r2SCAN+rVV10 predicts that the band of the torsion of OH bonded to Si (one mode per cell) at the reacting site after the step O-MoCl4* + SiH4 → O-MoHCl3* + SiH3Cl (earlier: MoCl5 binds at O-H and loses Cl as HCl) on α-cristobalite SiO2(101) with a single-silanol density of 4.9 nm⁻² (cell area 1.6 nm²) (remark: such values missed their lab check in r2SCAN+rVV10; noisy force constants; the product may have lower forms) has a harmonic vibrational wavenumber ν̃ of 430 cm⁻¹ and a harmonic wavenumber after deuteration (H → D) of 305 cm⁻¹.